Computed values

Q: What does SG4 give for a P-on-S substitution (site 2 of 4) in Mo3SnS4Se4 [P3m1, no. 156] (substituted fraction x = 1/12) (remark: doubtful: it includes the strain energy of another functional's geometry)?
A: The substitution energy is 1.38 eV.

Task: estimate the r2SCAN meta-GGA result for a neutral Ta vacancy (site 1 of 2) in Ta3W2N5 [P-6m2] (40-atom cell).
Answer: density of states N(E) averaged over approximately EF ± 0.4 eV 0.302 states/eV per atom

Task: estimate the BEEF-vdW result for an Y-on-Hf substitution in polar orthorhombic hafnium(IV) oxide [Pca21, no. 29] (x_Y = 6.25%).
Answer: total magnetization of the cell 0.924 Bohr magnetons and largest on-site spin moment 0.074 Bohr magnetons

Q: What does r2SCAN+SOC give for a neutral Ag-on-Ta antisite in Ta2AgAl3 [P63/mmc, no. 194] (36-atom supercell)?
A: The density of states N(E) averaged over approximately EF ± 0.4 eV is 0.298 states/eV per atom.

Q: What does r2SCAN+SOC give for the (0 1 0) surface plane of Ba4Sr3Ca2 [C2/m, no. 12] (6.7 Å thick)?
A: The computed energy gap is 0.00 eV.

Q: What does r2SCAN meta-GGA give for Li6S2Se [I4/mmm, no. 139]?
A: The hole effective mass mh* harmonically averaged over directions is 0.750 m_0.

Q: What does HSE06 hybrid DFT give for Hf3Co2Zn3 [P-62m, no. 189]?
A: The density of states N(E) averaged over approximately EF ± 0.2 eV is 0.494 states/eV per atom.

Q: What does PBEsol+D3(BJ) give for the (1 0 0) surface plane of Ga5P2As2Sb [C2, no. 5] (17.9 Å thick)?
A: The electron affinity (EA) is 3.64 eV.

Q: What does DFT-LDA give for the (11-20) surface plane of SrAuAg2 [R3m, no. 160] (9.3 Å thick) (remark: doubtful: it includes the strain energy of another functional's geometry)?
A: The surface formation energy is 0.94 J/m².

Q: What does HISS give for Cr2NiB2 [Immm, no. 71]?
A: The density of states N(E) averaged over approximately EF ± 0.2 eV is 0.296 states/eV per atom.

Task: estimate the HSE06 hybrid DFT result for a S-on-I substitution in RbH2SeI [Pmma, no. 51] (substituted fraction x = 1/8).
Answer: computed largest eigenvalue gap in the neighborhood of the Fermi level 3.183 eV, total magnetization of the cell 1 Bohr magnetons and largest on-site spin moment 0.132 Bohr magnetons

Task: estimate the DFT-LDA result for the (1 1 0) surface plane of Heusler MgNi2In (4.3 Å thick).
Answer: E_vac − EF 3.73 eV

Q: What does SG4 give for Ag substituting for Pd in YPdAl5 [P4/mmm] (1 in 4)?
A: The density of states N(E) averaged over approximately EF ± 0.4 eV is 0.330 states/eV per atom.

Q: What does r2SCAN meta-GGA give for the (100) surface of Cr2CoC [Pnma] (7.7 Å film) (remark: doubtful)?
A: The density of states N(E) averaged over approximately EF ± 0.2 eV is 0.847 states/eV per atom, the spin polarisation in the vicinity of the Fermi level is -1.53 % and the largest on-site spin moment is 2.470 Bohr magnetons.

Task: estimate the r2SCAN+SOC result for the (1 1 0) surface plane of GaAl2P3 [C2221, no. 20] (5.2 Å thick) (remark: doubtful: it includes the strain energy of another functional's geometry).
Answer: surface formation energy 1.14 J/m²

Task: estimate the PBE0+SOC result for a Bi-on-P substitution in ordered RuAs1.5P0.5 [Pm, no. 6] (substituted fraction x = 1/4).
Answer: computed largest eigenvalue gap in the neighborhood of the Fermi level 1.466 eV and computed electronic gap between occupied and empty levels 1.466 eV

Q: What does r2SCAN meta-GGA give for a P-on-Te substitution (site 1 of 2) in ordered CdSe0.6Te0.4 [Cm, no. 8] (substituted fraction x = 1/6)?
A: The computed electronic gap between occupied and empty levels is 0.000 eV.

Q: What does mBEEF give for a Nb-on-W substitution in ordered ZrW0.5Mo1.5 [R-3m, no. 166] (substituted fraction x = 1/4) (remark: doubtful: it includes the strain energy of another functional's geometry)?
A: The substitution energy is 0.13 eV.

Q: What does r2SCAN meta-GGA give for a neutral Sc vacancy (site 4 of 6) in YSc6InN8 [R3m] (48-atom cell) (remark: doubtful: the moment doesn't fit the electron count, so bands are partly filled on this k-mesh)?
A: The total magnetization of the cell is 2.118 Bohr magnetons and the largest on-site spin moment is 0.386 Bohr magnetons.

Task: estimate the HSE12s result for the (0 0 1) surface plane of Ca2NH (dicalcium nitride hydride) [Fd-3m, no. 227] (12.5 Å thick).
Answer: IP 3.49 eV

Q: What does PET-OMAD-S (machine-learned potential) give for BaTiBi3 [P63/mmc, no. 194]?
A: The elastic stiffness c44 is 21.64 GPa, the Poisson's ratio (Voigt–Reuss–Hill average) is 0.346, the aggregate compressional wave velocity VP is 2.710 km s⁻¹, the transverse elastic wave velocity in the polycrystal is 1.316 km s⁻¹ and the Debye temperature (elastic) is 141.5 K.

Q: What does r2SCAN+SOC give for the (1 0 0) surface plane of W2Mo [I4/mmm, no. 139] (11.0 Å thick)?
A: The E_vac − EF is 4.02 eV.

Task: estimate the DFT (PBEsol) result for the (1 0 0) surface plane of HfNiGe [Pnma, no. 62] (6.4 Å thick).
Answer: surface formation energy 2.44 J/m²

Q: What does PET-OMat-S (machine-learned potential) give for a P-on-Se substitution (next to 1 Ga and 3 Zn) in AgZn2GaSe4 [Pm, no. 6] (substituted fraction x = 1/16)?
A: The substitution energy is 0.84 eV.

Q: What does HSE06 hybrid DFT give for Hf5Si4 [P41212]?
A: The E_f is -0.86 eV/atom.

Task: estimate the HSE06 hybrid DFT result for TiMo2Al2 [P4/mbm, no. 127].
Answer: density of states N(E) averaged over approximately EF ± 0.2 eV 0.161 states/eV per atom

Task: estimate the PET-OMat-S+D3(BJ) (machine-learned potential) result for a Li-on-Mg substitution in MgPd3O6 [Cmmm, no. 65] (substituted fraction x = 1/4).
Answer: substitution energy 2.74 eV

Task: estimate the r2SCAN meta-GGA result for a Cl-on-Se substitution (site 2 of 2) in Na2PdSe2 [Cmc21, no. 36] (x_Cl = 12.5%).
Answer: unit-cell parameter a 3.722 Å, unit cell dimension b 10.60 Å, ⟨d⟩ from the doped site to its 2 NNs 2.658 Å and lattice volume change on a per-atom basis -0.403 %

Task: estimate the PET-OMAD-S (machine-learned potential) result for a neutral Ir-on-Ga antisite in Sc3Ir2Ga3 [P31m, no. 157] (supercell size: 24 atoms, reference: pure elements).
Answer: energy of formation 0.26 eV

Task: estimate the r2SCAN meta-GGA result for an I-on-Te substitution (site 1 of 3) in Ba2AlTe4 [P21/m, no. 11] (substituted fraction x = 1/16).
Answer: unit-cell parameter a 8.081 Å, unit cell dimension b 7.012 Å, lattice constant c 9.839 Å, average nearest-neighbor distance at the doped site 2.750 Å and lattice volume change on a per-atom basis 1.506 %

Q: What does r2SCAN meta-GGA give for the (010) surface of Cs2PbSbH [P21/m] (13.9 Å film)?
A: The slab thickness between the outermost nuclei is 12.73 Å and the shortest interatomic distance d_min is 1.916 Å.

Task: estimate the HSE06 hybrid DFT result for a neutral H vacancy in Ba4N2HBr [R-3m] (32-atom cell, from the pure elements).
Answer: energy of formation 1.00 eV